First-principles data

- C1 Si3 in No. 156, under an applied pressure of 12 GPa: r²SCAN (remark: doubtful: the cell's symmetry or starting geometry may have kept it from a lower structure) lattice constant a 3.000 Å, lattice constant c 19.32 Å, density 3.184 g/cm³, mean distance to the nearest neighbour 1.976 Å, shortest distance from C to its first shell of neighbours 1.831 Å, longest distance from C to its first shell of neighbours 1.885 Å
- P1 Ta1 Te1 in No. 12: SG4 density of states within about 0.4 eV of the Fermi level 0.461 states/eV per atom